DFT results

Crystal & Space group & Theory & Remark & Result \\
\hline
TbFe4Al8 & I4/mmm & r2SCAN & 4f moments left out & net magnetic moment μ 0.54 Bohr magnetons per atom \\
(11$\bar{2}$0) CdZn$_{4}$S$_{5}$ surface & P3m1 & r2SCAN & - & valence band maximum below the vacuum level 6.27 eV \\
ScCoGe$_{3}$ & Cmmm & r2SCAN & - & volume per atom 16.8 Å³/atom \\
Nd$_{6}$UO$_{12}$ & R$\bar{3}$ & r2SCAN & 4f moments left out & net magnetic moment μ 0.00 Bohr magnetons per atom \\